First-principles data

Compound & System & Method & Remark & net Mo gain per ALD cycle at a substrate temperature of 200 °C [atoms/nm²] & net Mo gain per ALD cycle at a substrate temperature of 300 °C [atoms/nm²] & net Mo gain per ALD cycle at a substrate temperature of 400 °C [atoms/nm²] \\
\hline
thermal atomic layer deposition of molybdenum from Mo(N(CH3)2)4 and B2H6 on the Mo(110) surface & doses: 10 Pa for 2 s then 100 Pa for 10 s, with 5 s purges & a mean-field microkinetic model on RPBE//rev-vdW-DF2 (worse than guessing on published processes) & this model missed its lab check; the model has no sink for the precursor's carbon, so any that stays limits growth; saturation is unsure, as dense layers rebuild the surface; no growth of Mo, with solid B favoured; that may be false, as this functional puts deposition too far uphill & 0.00 & 0.00 & 0.00 \\